{"formula": "moganite (SiO2)", "sg": "C2/c", "xc": "DFT (PBEsol)", "harmonic mean of the directional hole effective masses [mₑ]": 2.920}
{"formula": "As2O5", "sg": "Fdd2", "case": "-1.2% biaxial strain in the (100) plane", "xc": "DFT (PBEsol)", "remark": "doubtful", "harmonic mean of the directional hole effective masses [mₑ]": 6.707}
{"formula": "Ge3Si3N8", "sg": "P-6", "case": "-2.25% biaxial strain in the (0001) plane", "xc": "AM05", "harmonic mean of the directional hole effective masses [mₑ]": 1.354}
{"formula": "CaCdI4", "sg": "C2/m", "xc": "r2SCAN meta-GGA", "remark": "doubtful", "harmonic mean of the directional hole effective masses [mₑ]": 0.718}
{"formula": "MgZn5O6", "sg": "R3", "xc": "r2SCAN meta-GGA", "harmonic mean of the directional hole effective masses [mₑ]": 0.716}
{"formula": "InAlN2", "sg": "Cm", "case": "+3.6% uniaxial strain along [010], other dimensions held", "xc": "LAK", "harmonic mean of the directional hole effective masses [mₑ]": 0.565}
{"formula": "anhydrite (CaSO4)", "sg": "Cmcm", "case": "+1.6% uniaxial strain along [100], other dimensions held", "xc": "mBJ", "remark": "doubtful", "harmonic mean of the directional hole effective masses [mₑ]": 5.601}
{"formula": "BiSbSe2Te", "case": "sheet", "xc": "GLLB-SC", "harmonic mean of the directional hole effective masses [mₑ]": 0.833}
{"formula": "Ge7Si3", "sg": "R3m", "case": "at 0.5 GPa", "xc": "DFT-LDA", "harmonic mean of the directional hole effective masses [mₑ]": 0.119}
{"formula": "VOF3", "sg": "P21/c", "case": "-0.75% biaxial strain in the (010) plane", "xc": "PBE+D3(BJ)", "remark": "doubtful", "harmonic mean of the directional hole effective masses [mₑ]": 6.401}
{"formula": "AgTaS3", "sg": "R3c", "xc": "DFT (PBE)", "harmonic mean of the directional hole effective masses [mₑ]": 0.893, "Hill shear modulus [GPa]": 18.23, "E_VRH [GPa]": 50.21, "second-order elastic constant C11 [GPa]": 109.9, "second-order elastic constant C12 [GPa]": 65.52}
{"formula": "GaAlPAs", "sg": "R3m", "xc": "DFT (PBEsol)", "harmonic mean of the directional hole effective masses [mₑ]": 0.224}
{"formula": "MgI2O6", "sg": "P2_1", "xc": "DFT (PBE)", "remark": "doubtful", "harmonic mean of the directional hole effective masses [mₑ]": 3.889}
{"formula": "ScGaO3", "sg": "Pm-3m", "xc": "DFT (PBEsol)", "remark": "doubtful", "harmonic mean of the directional hole effective masses [mₑ]": 0.679}
{"formula": "GaAlO3", "sg": "R3c", "case": "-3% biaxial strain in the (0001) plane, other dimensions held", "xc": "DFT (PBE)", "harmonic mean of the directional hole effective masses [mₑ]": 1.398, "strain energy Es [meV/atom]": 32.69}
{"formula": "Sc5Al3N8", "sg": "R-3m", "case": "at 8 GPa", "xc": "DFT (PBEsol)", "remark": "doubtful: the gap is so narrow that the bands may be inverted", "harmonic mean of the directional hole effective masses [mₑ]": 0.437}
{"formula": "HfSnO4", "sg": "P2_1/m", "case": "on the lattice of HfTiO4", "xc": "DFT (PBEsol)", "remark": "doubtful", "harmonic mean of the directional hole effective masses [mₑ]": 1.847}
{"formula": "SrCaTi2O6", "sg": "P4mm", "case": "+2.4% biaxial strain in the (001) plane", "xc": "DFT-LDA", "remark": "doubtful", "harmonic mean of the directional hole effective masses [mₑ]": 1.203}
{"formula": "Li2Cu2NCl", "sg": "Immm", "case": "+0.5% biaxial strain in the (010) plane", "xc": "DFT (PBEsol)", "remark": "doubtful", "harmonic mean of the directional hole effective masses [mₑ]": 1.491}
{"formula": "γ-CuI", "sg": "F-43m", "xc": "rSCAN", "harmonic mean of the directional hole effective masses [mₑ]": 0.485, "Hill shear modulus [GPa]": 15.24, "E_VRH [GPa]": 40.88, "second-order elastic constant C11 [GPa]": 54.66, "second-order elastic constant C12 [GPa]": 37.09, "experiment": "hole mass = 1.4 m_e (γ), C11 = 45.1 GPa (sphalerite), C12 = 30.7 GPa (sphalerite)"}
{"formula": "PbSnS2", "sg": "P3m1", "xc": "rev-vdW-DF2", "harmonic mean of the directional hole effective masses [mₑ]": 0.234}
{"formula": "HgPbSSe", "sg": "P3m1", "xc": "TPSS", "harmonic mean of the directional hole effective masses [mₑ]": 0.741}
{"formula": "KNaZn2F6", "sg": "Fm-3m", "case": "+3% uniaxial strain along [001]", "xc": "LAK", "remark": "doubtful", "harmonic mean of the directional hole effective masses [mₑ]": 1.149}
{"formula": "ZrI4", "sg": "P-43m", "case": "-1% biaxial strain in the (001) plane", "xc": "rev-vdW-DF2", "remark": "doubtful", "harmonic mean of the directional hole effective masses [mₑ]": 1.166}